DFT results

Within transition-state theory on r2SCAN+rVV10, the reaction O-H* + Mo(NtBu)2(NMe2)2 → O-Mo(NtBu)2(NMe2)* + HNMe2 (Mo(NtBu)2(NMe2)2 = bis(tert-butylimido)bis(dimethylamido)molybdenum) at a full inhibitor layer of acetic acid (bound by AcOH + OH* → C2H3O2* + H2O; 3.4 per nm²) on amorphous SiO2 with 4.1 OH per nm² (1.45 nm² cell, gas at 10 Pa) (remark: not checked against measurements; an unconfirmed saddle; one patch of a glass that a learned potential made; the slab has a lower form; with estimated vibrations) is found to have an Arrhenius E_a of the reaction from the adsorbed state at 250 °C of 0.54 eV, a log10 of the forward prefactor in s⁻¹ at 250 °C, with the adsorbed state as the initial state of 11.4, a base-10 logarithm of the unimolecular rate constant from the adsorbed state in s⁻¹ at 250 °C of 6.3 and a log10 of the probability of reaction per gas-surface collision at 250 °C of -7.7.

The reaction [C2H2O2]H* + RuO4 → [C2H2O2]ORuO2(OH)* at a full inhibitor layer of acetic acid (bound by AcOH + NH2* → C2H3O2* + NH3; 4.3 per nm²) on amorphous Si3N4 surface with 4.3 NH2 nm⁻² and 4.3 NH nm⁻² (10 Pa gas pressure, 1.16 nm² cell) was studied in transition-state theory on optB88-vdW//r2SCAN+rVV10 (remark: not checked against measurements; from a constrained structure, not a true saddle; its edge-sharing tetrahedra may be unusually reactive; one patch of a glass that a learned potential made; the slab has a lower form; with estimated vibrations), where its Arrhenius E_a of the reaction from the adsorbed state at 250 °C equals 1.06 eV, its base-10 logarithm of the unimolecular rate constant from the adsorbed state in s⁻¹ at 250 °C equals 1.1, its log10(k_rev/s⁻¹) at 250 °C equals 0.1 and its log10 of the probability of reaction per gas-surface collision at 250 °C equals -8.8.